Calculated properties

Al1 O24 Pb7 Ti8 (No. 8) was studied in B3LYP, where its mass density equals 6.38 g/cm^3 and its energy relative to competing phases equals 69 meV/atom. Within DFT-HSE06, Ag2 S1 Sn1 Te3 Zn1 (No. 8) is found to have a calculated lowest direct bandgap of 0.46 eV. the (1 0 0) C1 Si1 Ti3 surface (No. 221) was studied in DFT-r2SCAN, where its specific surface energy equals 1.50 J m⁻². Hf1 S6 Zr1 (No. 6) was studied in optB86b-vdW, where its mass density equals 4.67 g/cm^3 and its energy relative to competing phases equals 0 meV/atom. RbTmBr4 (C2/c) was studied in r2SCAN+rVV10, where its mass density equals 4.40 g/cm^3. Within DFT-r2SCAN, GdMg2Au (Cmcm) is found to have a bulk modulus B of 62 GPa. Within DFT-r2SCAN, Ni1 Sc3 (No. 62) is found to have a calculated band gap of 0.00 eV. Cd4ZnSe5 (I-4) was studied in DFT-r2SCAN, where its formation energy per atom equals -0.78 eV atom⁻¹. the (0 0 1) C1 N3 Ti4 surface (No. 139) was studied in DFT-r2SCAN, where its r²SCAN adsorption energy of CO equals -0.71 eV. Within HSE06, as a correction to r2SCAN+rVV10, the (0 1 -1) Cu2 Se3 Sn1 Te1 Zn1 surface (No. 1) is found to have an ionization energy I from DFT-HSE06 of 5.25 eV and a depth of the HSE06 conduction band edge below the vacuum level at the most stable surface of 4.30 eV. the (10-11) Li4 Nb3 O12 Ta1 surface (No. 146) was studied in DFT-r2SCAN, where its specific surface energy equals 1.17 J m⁻². Po incorporated on the Bi sublattice in Bi2 Ge1 O5 (No. 36) was studied in the study of a defect in HSE06 (with r2SCAN+rVV10's lattice and size correction), where its E$_A$ − E$_{VBM}$ of the defect (HSE06) equals 3.50 eV, its ionisation energy of the defect's deepest level with respect to the nearer band edge (HSE06) equals 0.29 eV and its E$_C$ − E$_D$ of the dopant (HSE06) equals 0.29 eV. Within DFT-r2SCAN, O1 Sc1 Sn1 (No. 129) is found to have a bulk modulus B of 88 GPa. La2ZnAs4 (I-4m2) was studied in r2SCAN+rVV10, where its mass density equals 6.46 g/cm^3, its energy relative to competing phases equals 46 meV/atom, its E$_{coh}$ equals 4.29 eV atom⁻¹ and its D(E$_F$) equals 0.31 per eV per atom. Within r2SCAN+rVV10, a neutral Se-site vacancy in Cd2 Cs3 Hg1 Se9 Y3 (No. 63) (Se-rich) is found to have a defect formation enthalpy ΔH$_f$ of 1.95 eV. Within DFT-r2SCAN, Gd4 O12 Zr3 (No. 2) is found to have a modulus of rigidity (G) of 77 GPa and a Young's modulus (Y) of 201 GPa. the (0 2 1) Ag2 In3 Sr3 surface (No. 63) was studied in DFT-r2SCAN, where its electron work function equals 2.33 eV. Within DFT-r2SCAN, Cu6TiO8 (I422) is found to have a formation energy per atom of -1.18 eV atom⁻¹. Within DFT-r2SCAN, Fe in an interstitial position in C1 N3 Zr4 (No. 166) is found to have a binding energy (BE) of one additional Fe atom of -5.75 eV, a volume occupied by a single inserted Fe atom of 15.1 Å³ and a M$_{tot}$(host cell + one Fe atom) − M$_{tot}$(host cell) of 0.00 μB. Within HSE06 with spin-orbit coupling where it matters, at 300 K, O24 Pr1 Sb7 Zr6 (No. 1) (remark: without spin-orbit coupling) is found to have a HSE06 electron DOS mass of 1.83 mₑ. Within DFT-r2SCAN, H in an interstitial position in Ru7 Ta1 (No. 187) is found to have a binding energy (BE) of one additional H atom of 0.03 eV, a volume occupied by a single inserted H atom of 2.0 Å³ and a M$_{tot}$(host cell + one H atom) − M$_{tot}$(host cell) of 0.00 μB. Within r2SCAN+rVV10, LiSc2O3 (Immm) is found to have a mass density of 3.94 g/cm^3, an energy relative to competing phases of 29 meV/atom, an E$_{coh}$ of 6.35 eV atom⁻¹ and a D(E$_F$) of 0.25 per eV per atom. HfZrO4 (P21/c) was studied in DD-r2SCANH with spin-orbit coupling, where its calculated band gap equals 6.21 eV. The (0001) surface of Ta7Co6 (R-3m) was studied in DFT-r2SCAN, where its adsorption energy E$_{ads}$ of H at the r2SCAN level equals -1.198 eV.